Computed values

[hybrid DFT (HSE06)] w-AlN, Hf-for-Al substitution complexed with a Si-for-Al substitution (Hf_Al–Si_Al), charge +1, spin 1/2, about C1 symmetry, nucleus: Al with 4 N at 1.86 to 1.94 Å, 2.94 Å from the atom with the most spin (remark: sensitive to the k-mesh): ²⁷Al nuclear quadrupole coupling constant (NQCC) = 6.04 MHz, EFG asymmetry parameter η = 0.57, integrated spin magnetization in the atom's Voronoi volume = 0.057 electrons, atomic p spin population ρ_p (PAW sphere) = 0.004 electrons, d-orbital spin population in the atom's PAW sphere = 0.008 electrons
[PBEsol on HSE06 geometries] α-Al2O3 (space group R-3c), interstitial Au, charge 0, spin 1/2, about C1 symmetry, nucleus: Al with 5 O at 1.77 to 1.99 Å, 2.41 Å from the atom with the most spin (remark: this charge is never the stable one; the sign means little, as η is near 1): ²⁷Al nuclear quadrupole coupling constant (NQCC) = 5.67 MHz
[PBEsol on HSE06 geometries] 4H-SiC (space group P6_3mc), Al-for-Si substitution complexed with a vanadium-for-Si substitution, 4H polytype, charge -1, spin 1/2, on the hexagonal site of Si and the quasi-cubic site of Si, about Cs symmetry, nucleus: Al with 4 C at 1.97 to 2.00 Å, part of the defect, 3.09 Å from the atom with the most spin: ²⁷Al nuclear quadrupole coupling constant (NQCC) = 3.42 MHz, integrated spin magnetization in the atom's Voronoi volume = -0.002 electrons